Simulation summary

Compound & Space group & Method & Result \\
\hline
CaAgAuZn₂ & Imm2, #44 & r2SCAN & field gradient Vzz (Au) -20.1 ×10²¹ V/m²; field gradient's asymmetry (Au) 0.15; quadrupole coupling size (Au) 265 MHz; highest NQR line (Au) 133 MHz \\
YAuIn₂ & I4/mmm, #139 & r2SCAN & field gradient Vzz (Au) -4.78 ×10²¹ V/m²; field gradient's asymmetry (Au) 0.00; quadrupole coupling size (Au) 63.2 MHz; highest NQR line (Au) 31.6 MHz \\
V₄Cr₃Pt & P4/mmm, #123 & r2SCAN & field gradient Vzz (Pt) 5.09 ×10²¹ V/m²; field gradient's asymmetry (Pt) 0.00 \\
Ti3RhIr2Ga3 & P-62m & r2SCAN & field gradient Vzz (Ir) 22.6 ×10²¹ V/m²; field gradient's asymmetry (Ir) 0.00; quadrupole coupling size (Ir) 446 MHz; highest NQR line (Ir) 223 MHz \\
Sc2Pt2Au & P4/mbm & r2SCAN & field gradient Vzz (Au) 27.9 ×10²¹ V/m²; field gradient's asymmetry (Au) 0.00; quadrupole coupling size (Au) 368 MHz; highest NQR line (Au) 184 MHz \\
CaMgPt₂Si₂ & P3̄m1, #164 & r2SCAN & field gradient Vzz (Pt) 22.6 ×10²¹ V/m²; field gradient's asymmetry (Pt) 0.00 \\
TaAu₃Po₄ & P4̄3m, #215 & r2SCAN+rVV10 & field gradient Vzz (Au) -12.7 ×10²¹ V/m²; field gradient's asymmetry (Au) 0.00; quadrupole coupling size (Au) 167 MHz; highest NQR line (Au) 83.7 MHz \\
BaPtAuAl5 & Imm2 & r2SCAN & field gradient Vzz (Au) -2.27 ×10²¹ V/m²; field gradient's asymmetry (Au) 0.29; quadrupole coupling size (Au) 30.0 MHz; highest NQR line (Au) 15.2 MHz \\
LaIr₂Ga₂ & P4/nmm, #129 & r2SCAN & field gradient Vzz (La) 0.19 ×10²¹ V/m²; quadrupole coupling size (La) 0.937 MHz; highest NQR line (La) 0.201 MHz \\
HgZn₂Br₆ & C2/c, #15 & r2SCAN+rVV10 & field gradient Vzz (Hg) 17.5 ×10²¹ V/m²; field gradient's asymmetry (Hg) 0.92; quadrupole coupling size (Hg) 163 MHz; highest NQR line (Hg) 92.4 MHz \\
SrHgCl6 & P-1 & r2SCAN+rVV10 & field gradient Vzz (Hg) -47.1 ×10²¹ V/m²; field gradient's asymmetry (Hg) 0.37 \\
BiIrI₆ & C2, #5 & r2SCAN+rVV10 & field gradient Vzz (Ir) -2.38 ×10²¹ V/m²; field gradient's asymmetry (Ir) 0.96 \\